DFT results

At the PET-OMat-S (machine-learned potential) level, rhombohedral Al1 B1 Mn1 O6 Sn1 in R3, No. 146 shows a C11 of 212.1 GPa, a C12 of 109.5 GPa, a C13 of 34.04 GPa, a C33 of 187.9 GPa and a C44 of -8.97 GPa.

According to MACE-MPA-0+D3(BJ) (machine-learned potential), Na2TlNbO4 in I-42m has a C11 of 82.42 GPa, a C12 of 30.47 GPa, a C13 of 32.67 GPa, a C33 of 34.62 GPa and a C44 of -18.37 GPa.

At the MACE-MPA-0 (machine-learned potential) level, rhombohedral Li1 S3 Ta1 in R3c, No. 161 shows a C11 of 68.24 GPa, a C12 of 37.11 GPa, a C13 of 27.90 GPa, a C33 of 93.26 GPa and a C44 of -10.88 GPa.

At the PET-OMat-S (machine-learned potential) level, SnZn2SeTe2 in P3m1 shows a C11 of 52.14 GPa, a C12 of 28.97 GPa, a C13 of 18.26 GPa, a C33 of 52.50 GPa and a C44 of -23.76 GPa.

According to SevenNet-l3i5 (machine-learned potential), cubic Cd1 In7 in Fm3̄m, No. 225 has a C11 of 29.62 GPa, a C12 of 32.02 GPa and a C44 of -1.97 GPa.

At the optPBE-vdW level, rhombohedral In1 K1 O2 in R3̄m, No. 166 (with the lattice vectors of AgInO₂) shows a C11 of 185.6 GPa, a C12 of 75.38 GPa, a C13 of 114.9 GPa, a C33 of 379.1 GPa and a C44 of -80.07 GPa.

According to MACE-MPA-0 (machine-learned potential), tetragonal Ga2 Ru2 Sr1 in I4/mmm, No. 139 has a C11 of 77.29 GPa, a C12 of 27.79 GPa, a C13 of 50.03 GPa, a C33 of 106.3 GPa and a C44 of -5.95 GPa.

At the PET-MAD-S 1.6 (machine-learned potential) level, trigonal germanium diselenide (GeSe₂) in P3₁21, No. 152 (remark: doubtful: the cell is unstable against strain in DFT) shows a C11 of -5.54 GPa, a C12 of 59.93 GPa, a C13 of 10.94 GPa, a C33 of 88.42 GPa and a C44 of 14.18 GPa.